Calculated properties

We ran ωB97M-V/SMD//B3LYP-D4 on the 1st TS of Ti-O scission in TiO2 wet etching (etchant HF, water solvent, cluster model Ti(OH)3-OTi(OH)3) (2 further explicit waters, etchant at 1 mol/L, a path on which the metal first binds the new group; at this point: Ti-F forms) and found that its Wiberg index of the scissile Ti–O bond to the leaving group is 0.95, its IAO atomic charge at the Ti centre is 1.52 e, its IAO charge q(O) of the leaving atom is -0.72 e and its WBI of the forming Ti–F bond is 0.07.